Calculated properties

According to HSE06, the (110) pyrite-type ZnS₂ surface (terminated by ZnS₂ (out of Zn₂S₂) over S, from the bulk band edges) has an electron affinity of 3.24 eV.
At the r2SCAN level, the (130) SrLuCuSe₃ surface (Cmcm, orthorhombic) (terminated by Cu over SrSe, from the bulk band edges) shows an electron affinity of 2.76 eV.
According to HSE06, the (112̄0) SrBiMnFeO₆ surface (R3, rhombohedral) (terminated by O over O and O, from the bulk band edges) has an electron affinity of 4.52 eV.
According to HSE06, the (1-10) surface of Cd(H2PO3)2·H2O (P-1) (ending in H (out of HO) over H, O (out of HO) and O, from the bulk band edges) has an electron affinity of 1.45 eV.